DFT results

Compound; Space group; System; Functional; Remark; Result
MgGeNBi; P3m1; -; DFT (PBEsol); -; min. optical phonon freq. at Γ (imag. as negative) 83.67 cm^-1
hexagonal GeSb2Te4; R-3m; -; DFT (LDA); doubtful: the gap is so narrow that the bands may be crossed or inverted; calculated band gap 0.1 eV
monoclinic CaNa2ZrS4; Pc, No. 7; -; DFT (PBEsol); -; volume 21 Å³ per atom
InGa5Te6; -; sheet, biaxial in-plane strain ε = +2.4%; DFT (r2SCAN); -; m_e* 0.23 m_0